Simulation summary

When Ta2CrCo (P4/mmm) is calculated with PBEsol, the bulk modulus is 243 GPa.